Calculated properties

[r2SCAN] La2Ni4ZnAs3 in P-4m2: color coordinate L* = 72, a* value = -3, b* = 2, CIELAB chroma C* = 3
[r2SCAN] SrPdGa4 in Pmma: formation energy = -0.5 eV atom⁻¹
[r2SCAN] Gd4NiO4Se4 in C2/m: Vzz(Ni) = -5.33 ×10²¹ V/m², asymmetry parameter η of the Ni EFG tensor = 0.06, Ni quadrupolar coupling constant CQ (absolute value) = 20.9 MHz, highest zero-field quadrupole resonance frequency of the Ni nuclei = 10.4 MHz
[r2SCAN] ZrS in P63/mmc: Vzz(Zr) = -1.67 ×10²¹ V/m², asymmetry parameter η of the Zr EFG tensor = 0.00, Zr quadrupolar coupling constant CQ (absolute value) = 7.11 MHz, highest zero-field quadrupole resonance frequency of the Zr nuclei = 2.13 MHz, Vzz(S) = 3.16 ×10²¹ V/m², asymmetry parameter η of the S EFG tensor = 0.00
[r2SCAN] BaRhZnIn₂ intermetallic in No. 123: incompressibility K = 63.0 GPa
[r2SCAN] cesium rubidium americium fluoride Cs₂RbAmF₆ in No. 166: average volume per atom = 24 Å^3/atom
[r2SCAN] ScHfZrRh intermetallic in No. 99: magnetic polarization J = 0.10 T, spin polarization at EF = 19 %
[r2SCAN+rVV10] Ag2 Rb2 S2 Se2 Zr1 in No. 5: Rb 4p orbital occupancy per atom = 6.0, band center ε_4p − E_VBM of occupied Rb states = -10.85 eV, Ag 4d orbital occupancy per atom = 9.8, band center ε_4d − E_VBM of occupied Ag states = -3.50 eV, Zr 4d orbital occupancy per atom = 2.9, Se 4p orbital occupancy per atom = 4.8
[r2SCAN] ScTaSbO6 in P42nm: abs. cross section per particle volume (small sphere in water, 400–700 nm) = 9.0 μm²/μm³, abs. cross section per particle volume (small sphere in water, 700–1350 nm) = 6.7 μm²/μm³
[r2SCAN+rVV10] CuSc6I10 in P-1: theoretical band gap = 0.0 eV
[r2SCAN] Sc4NiGa12 in Im-3m: free-carrier plasma energy without interband screening = 3.39 eV, energy of the lowest-lying plasmon = 14.69 eV, localised surface plasmon Q factor (−ε1/ε2) for 633 nm light = 0.15, solar absorptance αs (opaque) = 34 %, daylight transmittance of a 10 nm film = 16 %, mean ε2 over 800–2500 nm (interband only, no Drude term) = 60
[r2SCAN+rVV10] barium gold antimonide BaAu₃Sb in No. 63: ⟨V_Bader⟩(Ba) = 26.1 Å^3, ⟨V_Bader⟩(Au) = 24.6 Å^3, ⟨V_Bader⟩(Sb) = 25.4 Å^3
[r2SCAN] Sc₃ZrPt₂ intermetallic in No. 26: single-crystal elastic constant C11 = 161 GPa, single-crystal elastic constant C12 = 89.2 GPa, single-crystal elastic constant C13 = 78.6 GPa, single-crystal elastic constant C22 = 174 GPa, single-crystal elastic constant C23 = 79.6 GPa, single-crystal elastic constant C33 = 132 GPa
[r2SCAN+rVV10] C₆H₆BIO₂ in No. 2: E above hull = 198 meV atom⁻¹, crystal binding energy relative to isolated atoms = 5.02 eV atom⁻¹, density ρ = 2.22 g/cm^3, formation enthalpy with spin-orbit coupling = -0.411 eV atom⁻¹
[r2SCAN+rVV10] potassium yttrium bismuth selenide K₄Y₃BiSe₈ in No. 166: theoretical band gap = 2.6 eV
[r2SCAN] BaInIO6 in P312: CBM effective mass = 0.55 m_e